First-principles data

1. CoPtNi2 (space group I-4m2): PBEsol+DMFT largest paramagnetic-state d-shell local moment at long times 1.429 μ_B, largest instantaneous d-shell magnetic moment 1.836 μ_B, m*/m_band 2.814
2. CoPt, (10-10) film, about 9 Å thick, with Al for the outermost Pt: PBEsol+DMFT largest paramagnetic-state d-shell local moment at long times 1.408 μ_B, largest instantaneous d-shell magnetic moment 1.817 μ_B, m*/m_band 2.861
3. CdI2-type SiS2 (space group P-3m1), Nb substituting for Si, 6.25% Nb: PBEsol+DMFT largest paramagnetic-state d-shell local moment at long times 0.735 μ_B, largest instantaneous d-shell magnetic moment 1.681 μ_B
4. NbWV2S8 (space group Pmm2): PBEsol+DMFT largest paramagnetic-state d-shell local moment at long times 0.747 μ_B, largest instantaneous d-shell magnetic moment 1.900 μ_B
5. ScNiAlN (space group P4/nmm), (100) surface, 8.3 Å film: PBEsol+DMFT largest paramagnetic-state d-shell local moment at long times 0.184 μ_B, largest instantaneous d-shell magnetic moment 0.966 μ_B, m*/m_band 1.298
6. TaNb2Co9 (space group R-3m), (0001) surface, 12.3 Å thick: PBEsol+DMFT largest paramagnetic-state d-shell local moment at long times 0.485 μ_B, largest instantaneous d-shell magnetic moment 1.764 μ_B, m*/m_band 1.659
7. NbMnPt14 (space group P4/mmm): PBEsol+DMFT largest paramagnetic-state d-shell local moment at long times 3.652 μ_B, largest instantaneous d-shell magnetic moment 3.768 μ_B
8. MgCu2SiS4 (space group Pmn2_1), silicon-site palladium (Pd_Si), 1 out of 4: PBEsol+DMFT largest paramagnetic-state d-shell local moment at long times 0.060 μ_B, largest instantaneous d-shell magnetic moment 0.806 μ_B
9. Cu3AsS4 (space group I-42m), Mg substituting for As, 1 in 4: PBEsol+DMFT largest paramagnetic-state d-shell local moment at long times 0.013 μ_B, largest instantaneous d-shell magnetic moment 0.359 μ_B
10. Cu (space group Fm-3m), Co substituting for Cu, 6.25% Co: PBEsol+DMFT largest paramagnetic-state d-shell local moment at long times 1.084 μ_B, largest instantaneous d-shell magnetic moment 1.617 μ_B
11. Co2Ag3Cu (space group P3m1), (11-20) surface, 4.0 Å film: PBEsol+DMFT largest paramagnetic-state d-shell local moment at long times 1.813 μ_B, largest instantaneous d-shell magnetic moment 1.934 μ_B
12. Ta2MnSe4 (space group P-1), manganese-site iron (Fe_Mn), 1 out of 4: PBEsol+DMFT largest paramagnetic-state d-shell local moment at long times 4.052 μ_B, largest instantaneous d-shell magnetic moment 4.133 μ_B
13. ZrCoGe (space group Pnma): PBEsol+DMFT largest paramagnetic-state d-shell local moment at long times 0.228 μ_B, largest instantaneous d-shell magnetic moment 1.435 μ_B, m*/m_band 1.292
14. FeAlGe (space group I4mm): PBEsol+DMFT largest paramagnetic-state d-shell local moment at long times 0.723 μ_B, largest instantaneous d-shell magnetic moment 1.766 μ_B
15. MgNi4O8 (space group R-3m), Cl substituting for O (3-fold site), 1 in 16: PBEsol+DMFT (remark: not the ground state) largest paramagnetic-state d-shell local moment at long times 1.825 μ_B, largest instantaneous d-shell magnetic moment 1.877 μ_B
16. Co6Ga5Ge (space group Cmmm), (010) surface, 18.1 Å thick: PBEsol+DMFT largest paramagnetic-state d-shell local moment at long times 0.276 μ_B, largest instantaneous d-shell magnetic moment 1.433 μ_B, m*/m_band 1.501